Computed values

Rh-substituted Ru(0001) (one host atom replaced in the top layer) by BEEF-vdW on rescaled rev-vdW-DF2 geometries (remark: the same calculation in rev-vdW-DF2 missed its lab check on pure metals) -> E_f(Rh_Ru) with respect to solid Rh and Ru -0.29 eV, solute segregation energy (zero at the corresponding site 4.2 Å deep, negative where this site is more stable) -0.26 eV
wurtzite GaN in P63mc, F on N's site next to S on N's site, net spin 0 μB at charge +3 and 1 μB at charge +2, in a metastable form at charge +3 by HISS (remark: one charge is never the lowest (negative U); the pair isn't bound at some charges; such values missed their lab check) -> ΔE_rel at q = +3, initial geometry q = +2 1.62 eV
β-silicon nitride, Si-site C, spin state with total moment 0 μB for defect charge -2 and 1 μB for defect charge -3 by HISS (remark: one charge is never the lowest (negative U); such values missed their lab check) -> ΔE_rel at q = -2, initial geometry q = -3 1.96 eV
V_Ga near the interface of pseudomorphic Al0.25Ga0.75N on GaN(0001), 4.2 Å into Al0.25Ga0.75N off interface 1, where GaN presents its Ga face (0001) to Al0.25Ga0.75N, 4×N coordination by TASK (remark: one site in one model; the defect moves or rebonds away from this site; not converged with the cell's size; the same calculation in HSE06 missed its lab check) -> effective electron correlation energy, U_eff, of the defect in charge state +3 1.00 eV
gas-phase dissociative electron attachment e⁻ + BMe2(CH2SiMe3) → BMe2⁻ + CH2SiMe3 by PBE0-D3(BJ)//ωB97X-D3(BJ) (remark: not checked against measurements) -> thermochemical threshold E_th(0 K) 4.49 eV
the gas-phase protolysis MoO2(acac)2 + CH3CH(CH3)OH → MoO2(CH3CH(CH3)O)(acac) + Hacac, Hacac: acetylacetone (enol), acac: acetylacetonate by ωB97X-D3(BJ) -> Mo–O internuclear separation for the new bond in the first-listed product 1.87 Å, Mayer bond index for the Mo-O bond formed in the first product 0.99, Mo Hirshfeld charge (first product) 0.95 e, H-O bond length in the second product (bond formed by the reaction) 1.01 Å, H–O Mayer bond order in the second product (new bond) 0.86
aluminum nitride (AlN), Al-site Na, spin magnetic moments of 2 and 1 μB in charge states 0 and -1, respectively, metastable in charge state -1 by DD-r²SCAN (remark: such barriers missed their lab check, and real ones can be far lower) -> nonradiative hole capture barrier in the Marcus approximation, charge state -1 before capture 0.39 eV
surface reaction CH2CHCHC* → CHCHCHC* + H* over η2-CuAl(001) (Al/Cu termination, b < c < a setting) by harmonic transition-state theory on RPBE//rev-vdW-DF2 -> log10 of the forward rate constant in s⁻¹ at 200 °C 2.3, log10 of the forward rate constant in s⁻¹ at 300 °C 4.2, log10 of the forward rate constant in s⁻¹ at 400 °C 5.5, log10(k_rev/s⁻¹) at 300 °C, per site at unit coverages 7.3
alpha-quartz silicon dioxide in P3_221, complex of Si-site Al and Si-site Zr, charge 0, spin 1/2, about C1 symmetry, nucleus: O with 1 Al at 1.80 Å and 1 Zr at 2.03 Å, with the most spin by HSE06 (remark: HSE06, which gave the structure, may spread the hole too far) -> ¹⁷O isotropic hyperfine coupling constant -43.2 MHz, axial component of the ¹⁷O hyperfine tensor, (A∥ − A_iso)/2 -106 MHz, C_Q(¹⁷O) -12.6 MHz, electric field gradient asymmetry parameter 0.14, local spin population from Voronoi analysis 0.714 electrons, s contribution to the site's PAW-sphere spin magnetisation 0.010 electrons
bilayer of HfSSe (Se-Hf-S from the bottom) on HfSSe (S-Hf-Se from the bottom) with its upper layer shifted 1/6 of the cell's long diagonal from AbC CbA stacking, sites lettered from the bottom, anions in capitals, AbC AcB is at 1/3 by r²SCAN+rVV10 (remark: not checked against measurements) -> E_tot − E_tot(AbC AcB stacking) 40.90 meV per unit cell, d_int (distance between the layers' facing atomic planes) 3.504 Å, electrostatic potential jump from the vacuum below to the vacuum above 13.6 mV
fluorinated m-HfO2(-111) slab with F coverage of 18.3 nm⁻², one impact of a neutral 50 eV Kr atom, θ = 0° from the surface normal, impact parameter b = 1.14 Å (F, height 1.0 Å) and 1.30 Å (Hf, depth 0.5 Å), T_slab = 0 K, depth = 0 at the topmost host atom, negative above by r²SCAN molecular dynamics (remark: one trajectory, not a mean) -> ΔE_pot at 1.2 fs -0.02 eV, ΔE_pot at 7.3 fs 0.11 eV, ΔE_pot at 13.4 fs 1.36 eV, ΔE_pot at 19.6 fs 5.78 eV, ΔE_pot at 26.4 fs 7.88 eV, ΔE_pot at 34.1 fs 18.17 eV
the aqueous cleavage of the Si-C bond of Si(OH)F2-CH2SiH3 (a cluster model of SiC or SiCO) by two HF, 3 further explicit waters, etchant at 1 mol/L, its parts already together, associative path by ωB97M-V/SMD//B3LYP-D4 (remark: this method missed its lab check; B3LYP-D4 and ωB97M-V disagree, so the saddle may be misplaced) -> gas-phase electronic term ΔE‡_gas of the Gibbs energy of activation at 25 °C 96.0 kJ/mol, implicit solvation term in ΔG‡ (25 °C) -25.4 kJ/mol, zero-point component ΔE_ZPE of the Gibbs activation energy at 25 °C 6.7 kJ/mol, finite-temperature enthalpy correction to the Gibbs free energy barrier (without ZPVE) at 25 °C 0.3 kJ/mol, −TΔS‡ at 25 °C 55.2 kJ/mol
Co(0001) + 6.3 Cl/nm² (adsorbed on the bare surface), removal of one surface atom as CoCl3(g), A = 0.63 nm² per surface cell by RPBE//r²SCAN+rVV10 (remark: not checked against measurements; an upper bound) -> energy of removal at the most favourable site found, using surface ligands where any are needed 4.64 eV
Si3H8 adsorbed on (112)-oriented, Si-terminated tetragonal WSi2 after predeposition of 14.5 Si atoms per nm², lateral cell area: 1.24 nm² by optB88-vdW//rev-vdW-DF2 (remark: the same calculation in rev-vdW-DF2 missed its lab check on clean surfaces; the surface itself rearranges; the layer rearranges into a lower form than its reference; an adsorbed state may be short-lived; the search may have missed a lower arrangement of the layer) -> E_ad (negative = bound) -0.92 eV, adsorption energy penalty vs. the clean surface (positive = weaker binding) -0.28 eV
amorphous InGaO_x (In/Ga = 2/1), Ga atom (bonded to 6 O; to 5 O without the defect; 3.81 Å from the defect) at interstitial H (charge -1; as H on metal; nearest metals In at 1.7 Å, Ga at 2.6 Å, In at 2.8 Å, In at 3.0 Å and In at 3.4 Å) by LAK on r²SCAN geometries (remark: such values missed their lab check; a learned potential made the glass; usually not the lowest form at this charge; includes a lasting rearrangement of the glass) -> gallium-71 quadrupolar coupling C_Q -22.7 MHz
the reaction HMe-amd* → Me-amd* + H* on Al/Cu-terminated θ-CuAl2(101), HMe-amd: N,N'-dimethylacetamidine, Me-amd: N,N'-dimethylacetamidinate by rev-vdW-DF2 (remark: not checked against measurements) -> ΔE_r (each adsorbed species calculated separately) -0.45 eV